DFT results

With r2SCAN, we obtain for Na4GaNp3S8 (No. 166) a calculated band gap of 0.00 eV.
With HSE06, we obtain for WTe3O12 (P-1) a calculated band gap of 3.51 eV.
With HSE06, we obtain for Sr2IrSnN (No. 123) a calculated band gap of 0.00 eV.
Calculations on RaAs3 (C2/m) with HSE06 yield a calculated band gap of 0.17 eV.
Calculations on K3MnCrO8 (No. 160) with HSE06 yield a calculated band gap of 2.05 eV.
With HSE06, we obtain for NaCa3RhO6 (No. 167) a calculated band gap of 1.38 eV.
With HSE06, we obtain for PaVCl6 (C2/m) a calculated band gap of 3.20 eV.
With HSE06, we obtain for praseodymium cuprate (Pr2CuO4) (No. 64) (remark: 4f levels left out) a calculated band gap of 3.34 eV.
With HSE06, we obtain for Cs3Rb3CdBr8 (No. 166) a calculated band gap of 4.56 eV.
With HSE06, we obtain for Cu3Zn3Te2O12 (No. 199) a calculated band gap of 2.91 eV.
Calculations on CsMnCmSe3 (Cmcm) with HSE06 yield a calculated band gap of 2.92 eV.
With r2SCAN, we obtain for UPuN2 (R-3m) a calculated band gap of 0.00 eV.